Simulation summary

wurtzite aluminium nitride (space group P6_3mc), Zr(Al)-Ti(Al) associate, charge 0, spin 1, about Cs symmetry, nucleus: Al with 4 N at 1.83 to 1.90 Å, 3.23 Å from the atom with the most spin, mean of 2 alike by DD-PBE0 on HSE06 geometries (remark: the ground state is unsure) → quadrupole coupling eQVzz/h of ²⁷Al 3.51 MHz, net spin on the atom (in its Voronoi cell) 0.014 electrons